Crystal, Symmetry, Functional, Result
tetragonal lanthanum copper indium germanide La2Cu4InGe3, "P-4m2, No. 115", r²SCAN, mean Bader charge (La) 1.53 e; mean Bader charge (Cu) -0.32 e; mean Bader charge (In) 0.05 e; mean Bader charge (Ge) -0.62 e
orthorhombic BaPF, "Cmcm, No. 63", r²SCAN, mean Bader charge (Ba) 1.56 e; mean Bader charge (P) -0.70 e; mean Bader charge (F) -0.85 e
tetragonal InGeMoO6, "P42nm, No. 102", r2SCAN+U, mean Bader charge (In) 2.04 e; mean Bader charge (Ge) 2.56 e; mean Bader charge (Mo) 2.70 e; mean Bader charge (O) -1.22 e
monoclinic AgAlSi2O6, "C2/c, No. 15", r²SCAN, mean Bader charge (Ag) 0.68 e; mean Bader charge (Al) 2.59 e; mean Bader charge (Si) 3.35 e; mean Bader charge (O) -1.66 e
tetragonal intermetallic MnCoPt6, "P4/mmm, No. 123", r²SCAN, mean Bader charge (Mn) 1.13 e; mean Bader charge (Co) 0.79 e; mean Bader charge (Pt) -0.32 e
orthorhombic intermetallic ScTi, "Pmmn, No. 59", r²SCAN, mean Bader charge (Sc) 0.59 e; mean Bader charge (Ti) -0.59 e
orthorhombic intermetallic Pd6Au5Al, "Immm, No. 71", r²SCAN, mean Bader charge (Pd) -0.20 e; mean Bader charge (Au) -0.14 e; mean Bader charge (Al) 1.88 e
Ti5Cu2Ga5, C2/m, r²SCAN, mean Bader charge (Ti) 1.14 e; mean Bader charge (Cu) -0.73 e; mean Bader charge (Ga) -0.85 e